ωB97M-V//ωB97X-D3(BJ) gives the gas-phase protolysis Ga(C2H5)I2 + HI → GaI3 + C2H6 a reaction enthalpy at 298 K of -118.3 kJ/mol, a Gibbs energy of reaction at 100 °C and 1 bar of -112.9 kJ/mol, a Gibbs energy of reaction at 200 °C and 1 bar of -111.4 kJ/mol, a Gibbs energy of reaction at 300 °C and 1 bar of -109.8 kJ/mol and a Gibbs energy of reaction at 400 °C and 1 bar of -108.0 kJ/mol.
r2SCAN+rVV10//rev-vdW-DF2 predicts that AlH(iPr-amd) adsorbed on Al-terminated NiAl(100) (iPr-amd: N,N'-diisopropylacetamidinate) (remark: the same calculation in rev-vdW-DF2 missed its lab check) has a formation energy (against Al(s), CH4(g), NH3(g) and H2(g)) of 4.28 eV.
DD-PBE0 predicts that interstitial H in amorphous In-Sn oxide (In:Sn = 1:1) (remark: a learned potential made the glass; not checked against measurements; in r2SCAN it would probably ionise first at some sites; a larger cell would probably lower r2SCAN's barrier at some sites) has a standard deviation over sites of the lowest single-hop barrier (charge -1, H moves among the metals) of 0.33 eV.
HSE06 on r2SCAN geometries gives an H atom (neighbours Zn at 1.65 Å (which has 3 O), Zn at 1.70 Å (3 O); nearest O at 2.54 and 2.60 Å) at an O vacancy with one H 2.8 Å away (charge -1; as H on metal; the missing O was bonded to 2 Ga and 1 Zn; the metals nearest to the vacant site are Ga at 1.5 Å, Zn at 1.9 Å, Ga at 2.1 Å, Zn at 3.3 Å and Ga at 3.4 Å) in a-GaZnO (Ga:Zn = 1:1) (remark: such values missed their lab check, which had only other elements; a learned potential made the glass; metals trap two of the electrons) a quadrupole coupling C_Q of ²H of 0.069 MHz and a field-gradient asymmetry η of 0.31.
r2SCAN + T-matrix and Boltzmann transport gives platinum on the aluminum site in AlN (aluminum nitride) (charge +1, 2 unpaired electrons, no free-carrier scattering, 1e20 defects/cm³, averaged over directions) (remark: this method missed its lab check on dopants that give free carriers; the defect's scattering is probably a little low; leaves out scattering by the defect's spin or reorientation) a lattice thermal conductivity at 200 K of 128 W/(m K), a lattice thermal conductivity at 400 K of 90.4 W/(m K) and a lattice thermal conductivity at 600 K of 68.7 W/(m K).
PBEsol ΔSCF on r2SCAN+rVV10 geometries predicts that a surface O atom (bonded to 2 Hf; level with the adsorbate-free surface's top heavy atom) beside intact adsorbed iPrOH on bare monoclinic HfO2(001) (coverage 0.95 per nm²) (remark: its lab check passed, but had no case like this; the surface is metastable, as it has a lower form; at best metastable, as a reacted form is lower; a bond of the surface opens) has a core-level O 1s binding energy (from the vacuum level of the adsorbate-free surface, calibrated to one measured line) of 535.15 eV and a core-level O 1s binding-energy shift (relative to the substrate's own line) of -1.03 eV.
r2SCAN+rVV10//rev-vdW-DF2 predicts that atomic Cl adsorbed on Si-terminated CoSi2(111) precovered with 3.4 (EtCp) per nm² (1.49 nm² cell) (remark: the same calculation in rev-vdW-DF2 missed its lab check on clean surfaces; the layer rearranges into a lower form than its reference; the clean surface's cell may differ in width) has a change in adsorption energy from the clean surface (positive if weaker) of 0.37 eV.
r2SCAN on HSE06 geometries gives Ge on La's site in hexagonal La2O3 in P-3m1 (charge 0, spin 1/2, about C3v symmetry, nucleus: O with 5 La at 2.39 to 2.84 Å, 3.39 Å from the atom with the most spin, mean of 3 alike) (remark: this charge is never the stable one; in a test radical the isotropic part was over 25% off the all-electron value) an isotropic ¹⁷O hyperfine coupling a of -5.45 MHz and an axial ¹⁷O hyperfine coupling b (A∥ = a + 2b) of -1.34 MHz.
rev-vdW-DF2//r2SCAN+rVV10 gives the reaction O-H* + [Cu(iPr-amd)]2 → O-Cu2(iPr-amd)* + HiPr-amd (first ligand exchange; iPr-amd = N,N'-diisopropylacetamidinato) on hydroxylated α-Al2O3(0001), with 15.3 bridging OH per nm² (1.37 nm² cell) (remark: r2SCAN+rVV10 missed its lab check on barriers) an activation barrier (from the adsorbed state) of 1.56 eV, a transition-state energy (relative to the separated reactants) of 0.14 eV, a reverse barrier (from the adsorbed products) of 0.36 eV and an overall barrier (largest rise from any state to a later one, desorption included) of 1.56 eV.
HSE06 hybrid DFT gives a gallium–tellurium defect pair (Ga_As–Te_As) in GaAs (gallium arsenide) (in its lowest form at each charge) a relaxation volume (charge 0) of 17.8 Å³, a slope of the formation energy with tensile biaxial strain in the (001) plane (charge 0, minimum over orientations) of -100 meV/%, a slope of the formation energy with tensile biaxial strain in the (001) plane (charge 0, maximum over orientations) of -75 meV/%, a slope of the formation energy with tensile strain under uniaxial stress along [110] (charge 0, minimum over orientations) of -64 meV/% and a slope of the formation energy with tensile strain under uniaxial stress along [110] (charge 0, maximum over orientations) of -10 meV/%.
BEEF-vdW on rescaled rev-vdW-DF2 geometries predicts that substitutional Ir at the Mo site 1.2 Å below the Si-terminated (10-11) surface of hexagonal MoSi2 (remark: the same calculation in rev-vdW-DF2 missed its lab check on pure metals) has a substitution energy (Ir taken from solid Ir, Mo returned to solid Mo) of -0.30 eV and a segregation energy (from the like site 4.6 Å deep, negative if this site is favored) of -0.93 eV.
HISS gives the Si dangling bond with one back bond each to Ge, O and Si near the SiO2/Si0.5Ge0.5(001) interface (Si0.5Ge0.5 strained to Si) (0.7 Å into the Si0.5Ge0.5 from interface 2, total charge 0, reaction: Si-H + H′2 → Si-H′ + HH′) (remark: one path at one site in one model; the same calculation in HSE06 missed its lab check) an energy of the transition state relative to the neutral passivated site alone and H2 in the gas of 2.44 eV.
ωB97M-V/C-PCM//B3LYP-D4 gives the aqueous cleavage of the Si-O bond of Si(CH3)2-O in the ring Si(CH3)2O(SiH2O) (a cluster model of a low-k organosilicate) by F⁻ (3 further explicit waters, etchant at 1 mol/L, associative path) (remark: this method missed its lab check; the change with temperature is unreliable) a log10 of the Eyring rate per bond in s⁻¹ (80 °C, 1 mol/L of etchant) of 5.5.
rev-vdW-DF2 predicts that AlH3(N(CH3)3) adsorbed on Al-terminated RuAl(100) precovered with 2.5 Me-amd per nm² (1.61 nm² cell, Me-amd: N,N'-dimethylacetamidinate) (remark: this method missed its lab check on clean surfaces; the clean surface's cell may differ in width) has a change in adsorption energy from the clean surface (positive if weaker) of 0.50 eV.
HSE06 on r2SCAN geometries predicts that a Ga atom (bonded to 5 O; 3.50 Å from the defect) at an O vacancy (charge 0; the missing O was bonded to 2 Ga and 1 Zn; nearest metals Ga at 1.4 Å, Zn at 1.7 Å, Ga at 1.8 Å, Zn at 3.3 Å and Ga at 3.5 Å) in a-GaZnO (Ga:Zn = 2:1) (remark: such values missed their lab check; a learned potential made the glass) has a quadrupole coupling C_Q of ⁷¹Ga of 17.3 MHz.
HSE06 on r2SCAN geometries predicts that CdTe (F-43m) at a substitutional As doping level of 9.0×10²⁰ cm⁻³ (Te-site dopant fraction x = 6.25%) (periodic array of neutral dopants, at the undoped r2SCAN+rVV10 lattice, no spin-orbit coupling) (remark: this method missed its lab check) has a rise of the absorption edge of 0.248 eV, an optical effective mass of the holes of 0.604 m_e and a unscreened plasma energy of 1.44 eV.
RPBE//rev-vdW-DF2 gives Rh(CH2CHCH2)(CO)2 on Al/Rh-terminated RhAl(110) with 4.0 preadsorbed C2H5 per nm² (1.01 nm² cell) (remark: the same calculation in rev-vdW-DF2 missed its lab check on clean surfaces; the layer rearranges into a higher form than its reference, and a lower one may exist) an adsorption energy (negative if bound) of 0.19 eV and a change in adsorption energy from the clean surface (positive if weaker) of 1.66 eV.
HSE06 on r2SCAN+rVV10 geometries gives an AbA CaC AbA BcB AbA BcB-stacked 6-layer WS2 (sites lettered from the bottom, anions in capitals) (remark: not checked against measurements) a mean electrostatic potential at layer 2's atoms minus layer 1's (from the bottom) of 53.9 mV, a mean electrostatic potential at layer 3's atoms minus layer 2's (from the bottom) of -48.8 mV, a mean electrostatic potential at layer 4's atoms minus layer 3's (from the bottom) of -49.0 mV, a mean electrostatic potential at layer 5's atoms minus layer 4's (from the bottom) of 48.3 mV and a mean electrostatic potential at layer 6's atoms minus layer 5's (from the bottom) of -54.0 mV.
HSE06 hybrid DFT predicts that As on Si's site with added H near the interface of SiO2 on Si0.75Ge0.25(001) strained to Si (3.5 Å into the Si0.75Ge0.25 from interface 1) (remark: one site in one model; the passivant doesn't stay bonded at the defect; its depth differs with its charge; not checked against measurements) has a passivation reaction energy (negative if exothermic) exchanging atoms with H2 molecules (Fermi level at mid-gap of Si0.75Ge0.25) of 1.02 eV.
r2SCAN+rVV10 predicts that an isolated Mn adatom on Al(111) under 1.5% biaxial compressive strain has a distance to the nearest Al atom (at its lowest site) of 2.62 Å, a height above the clean surface's outermost atom (at its lowest site) of 1.98 Å, a magnitude of its Hirshfeld spin moment (at its lowest site) of 4.73 μB and an energy in the hcp hollow less that in the fcc hollow of -0.030 eV.
r2SCAN+rVV10 predicts that Ce-alloyed polar Pca2₁ ZrO2 with Ce on 12.5% of cation sites (clamped to the polar phase's (001) plane at -2% biaxial strain, in its own lowest orientation, one quasi-random Zr28Ce4O64 cell) has a mean Bader charge of Ce of 2.41 e, a mean Bader charge of Zr of 2.69 e and a mean Bader charge of O of -1.33 e.
r2SCAN+rVV10 gives SiMe3(NMe2) adsorbed on α-cristobalite SiO2(101) with 4.9 Cl per nm² (coverage 0.61 per nm², intact) a net Bader charge on the adsorbate of 0.01 e and a vacuum level shift on adsorption of -0.05 eV.
r2SCAN on r2SCAN+rVV10 geometries predicts that a Cl atom (in AlCl; bonded to Al; accepting an H bond from O) of the adsorbed product of the step O-H* + O-AlMeCl* → (O)2AlCl* + CH4 (earlier: AlMe2Cl monomer binds at O-H and loses Me as CH4) on non-crystalline InGaZnO4 carrying 6.9 OH per nm² of surface (coverage 0.86 per nm²) (remark: one small patch, and a learned potential made the glass; the surface is metastable, as it has a lower form; the product may have lower forms) has a Bader charge of Cl (ground state) of -0.81 e, a Bader charge of Cl (with the core hole, counting its charge) of 0.02 e and an adsorbate's gain of Bader electrons with the core hole (which overstates the charge transfer) of 0.17.
LAK on r2SCAN+rVV10 geometries predicts that 2H-MoSe2 (space group P63/mmc) with Sb replacing 1% of the Se atoms (3.2×10²⁰ cm⁻³) (bulk layered crystal, periodic array of neutral dopants, at the undoped r2SCAN+rVV10 lattice, no spin-orbit coupling) (remark: the same calculation in HSE06 missed its lab check) has an optical effective mass (undoped host with as many holes in rigid bands) of 0.944 m_e and a unscreened plasma energy (undoped host with as many holes in rigid bands) of 0.687 eV.